Computed values

According to LAK on r2SCAN geometries, a Zn atom (bonded to 4 O at 1.90 to 2.16 Å) in a-InGaZnO₄ at a low density of 5.53 g/cm³ (quenched, defect-free, sample ID 7) (remark: such values missed their lab check; a learned potential made the glass) has a ⁶⁷Zn quadrupole coupling constant (C_Q) of 32.3 MHz. According to r2SCAN+rVV10, LaCp3 adsorbed on α-cristobalite SiO2(101) with 4.9 single silanols per nm² (molecular adsorbate, areal density 0.61 nm⁻²) has an E_def,surf of 0.21 eV, a ΔE_def of the adsorbate of 0.08 eV, an adsorbate-surface interaction energy E_int at the adsorbed geometry of -1.88 eV and a ΔEc,nl on adsorption (nonlocal dispersion term) of -0.59 eV.